According to DFT-HSE06, a neutral Te-on-Ge antisite in α-GeTe (R3m) (32-atom cell) (remark: doubtful) has a calculated HOMO-LUMO energy gap ΔEHL of 0.000 eV. According to DFT-PBEsol, In replacing Zn in kesterite CZTS (1 in 4) has a calculated HOMO-LUMO energy gap ΔEHL of 0.000 eV. At the HSE03 level, Pb substituting for Sn in SnGe (P3m1) (1 in 18) (remark: doubtful: the step to a band edge, which was taken from another method's bands, may not hold here) shows a calculated HOMO-LUMO energy gap ΔEHL of 0.000 eV. At the TASK level, a neutral C vacancy (site 3 of 3) in SnSi5C6 (P31m) (36-atom cell) shows a calculated HOMO-LUMO energy gap ΔEHL of 0.000 eV. According to vdW-DF-C09, a neutral As antisite on the Cd site in ordered CdAs0.5P1.5 (C2) (24-atom cell) has a calculated HOMO-LUMO energy gap ΔEHL of 0.000 eV. According to r2SCAN+rVV10, Si replacing As in boron arsenide (BAs) (P63/mmc) (1 in 24) has a calculated HOMO-LUMO energy gap ΔEHL of 0.000 eV. At the DFT-PBEsol level, Pb replacing In (site 5 of 5) in In5GaAs6 (Pm) (1 in 10) shows a calculated HOMO-LUMO energy gap ΔEHL of 0.000 eV. According to DFT (LDA), Al replacing Ge in a sheet of ordered Sn0.5Ge0.5S0.5Se1.5 (16.7% Al) has a calculated HOMO-LUMO energy gap ΔEHL of 0.000 eV. At the DFT (LDA) level, ordered Sn0.8Ge0.2SSe (P3m1) shows a calculated HOMO-LUMO energy gap ΔEHL of 0.027 eV. According to DFT-PBE, N replacing S in PdSeS (P212121) (25% N) has a calculated HOMO-LUMO energy gap ΔEHL of 0.000 eV. According to DFT-PBE, YSc2N3 (Immm) has a calculated HOMO-LUMO energy gap ΔEHL of 0.000 eV. According to DFT-PBEsol, a neutral missing In atom in ordered In0.5Ga0.5N (P-4m2) (32-atom cell) has a calculated HOMO-LUMO energy gap ΔEHL of 0.084 eV. According to DFT (LDA), S replacing I in NaCl-type silver iodide (25% S) has a calculated HOMO-LUMO energy gap ΔEHL of 0.000 eV. At the GFN1-xTB (tight binding) level, Ga substituting for Si (next to 1 Ge and 3 Si) in SiGe (P21/m) (under -1.2% of biaxial strain in the (001) plane ({110} on the underlying cubic axes), 12.5% Ga) shows a calculated HOMO-LUMO energy gap ΔEHL of 0.000 eV. According to rVV10, a neutral W interstitial in ordered W0.5Mo0.5S2 (P-3m1) (36-atom cell) (remark: doubtful: the moment doesn't fit the electron count, so bands are partly filled on this k-mesh) has a calculated HOMO-LUMO energy gap ΔEHL of 0.000 eV. According to HSE06@PBE, Ru substituting for P in Li2TaPO6 (R3) (1 in 4) has a calculated HOMO-LUMO energy gap ΔEHL of 2.395 eV.